First-principles data

With rev-vdW-DF2, we obtain for SiClF2(ads) → SiClF(ads) + F(ads) on C54-TiSi2(131) (Si/Ti termination, a < b < c) (remark: not checked against measurements) a reaction energy (each species adsorbed separately) of -0.49 eV. Calculations on hydrogen at the coincidence-lattice interface of iridium (111) with the titanium-terminated (111) face of TiN (most stable site, one solute atom per 1.02 nm², matched at 16:13 surface cells, rotated by 13.9°, TiN strained by 0.8% and 0.8%) with r²SCAN (remark: an idealized interface, with no sites tried inside the TiN) yield a shortest H-Ir distance from the solute of 1.76 Å, a shortest H-Ti distance from the solute of 1.91 Å, a Bader charge of the H solute of -0.43 e and a Voronoi volume of the H solute of 8.8 Å³. Calculations on wurtzite GaN with Hf on 6.25% of the cation sites and compensating vacancies on 2.08% of the cation sites (stress-free, one quasi-random Ga44Hf3N48 cell) with PBEsol (remark: not checked against measurements) yield an electromechanical coupling kt² of 2.2 %. Calculations on the reaction CH3CN* + O* → CH2CN* + OH* on W(110) with optB88-vdW//rev-vdW-DF2 (remark: the same calculation in rev-vdW-DF2 missed its lab check) yield an activation barrier from the separately adsorbed reactants of 1.95 eV. With ωB97X-D3(BJ), we obtain for the gas-phase reaction Al(CH3CH(CH3)O)(CH3)2 + B(OH)(OSiH3)2 → Al(OB(OSiH3)2)(CH3CH(CH3)O)(CH3) + CH4 (second reactant: a molecular model of boron's hydroxyl; surface modeled: silica) a H-C distance (new bond in the second product) of 1.10 Å and a H-C Mayer bond order (new bond in the second product) of 1.00. With r²SCAN+rVV10, we obtain for an O atom (in C3H9O3Si; bonded to O and Si; accepting an H bond from O) of the adsorbed product of the step O-SiMe3* + O3 → O-SiMe2(OOOMe)* (earlier: SiMe3(NMe2) binds at O-H and loses NMe2 as HNMe2) on α-cristobalite SiO2(101) with 4.9 single silanols per nm² (coverage 0.61 per nm²) (remark: the product may have lower forms) a bond length O-O of 1.46 Å, a bond length O-Si of 1.71 Å, a hydrogen-bond length from H to its acceptor (accepted from O) of 1.93 Å and a height above the adsorbate-free surface's top heavy atom of 2.0 Å. With HSE06 on r²SCAN geometries, we obtain for an O atom (bonded to 1 In and 2 Ga; 2.75 Å from the defect) at an O vacancy holding one H (charge +1; as H on metal; the missing O was bonded to 3 In and 1 Ga; nearest metals Ga at 1.8 Å, In at 2.3 Å, In at 2.4 Å, Ga at 3.2 Å and In at 3.3 Å) in a-InGaO (In:Ga = 1:1) (remark: such values missed their lab check; a learned potential made the glass) a quadrupole coupling C_Q of ¹⁷O of 5.68 MHz. With transition-state theory on optB88-vdW//r²SCAN+rVV10, we obtain for MoCl5 adsorbed on a full inhibitor layer of diethyl sulfide (bound by Et2S → C2H5S* + C2H5*; 2.6 per nm²), less one molecule per cell, on clean Mo(110) (1.54 nm² cell, gas at 10 Pa) (remark: not checked against measurements; the reference layer relaxed to a lower form; with estimated vibrations) a log10 of the equilibrium fractional coverage by the intact molecule, ignoring reactions (400 °C) of 0.0.